MgAl5, (010) film, about 7 Å thick ({110} on the underlying cubic axes), with In for the outermost Al
functional: DFT (PBEsol)
WF: 3.85 eV

ordered Zn₀.₇₅Cd₀.₂₅SeO₃ (P-1)
functional: PBE+D3
hole eff. mass (directional harmonic avg.): 2.622 m₀

(11-20) ordered CdSe₀.₅Te₀.₅ surface (P3m1), 4.4-Å-thick slab
functional: PET-OMat-S (machine-learned potential)
specific surface energy: 0.15 J m⁻²

ordered In₀.₂₅Ga₀.₇₅Sb₀.₅As₀.₅ (Amm2)
functional: DFT (PBEsol)
computed electronic band gap: 0.00 eV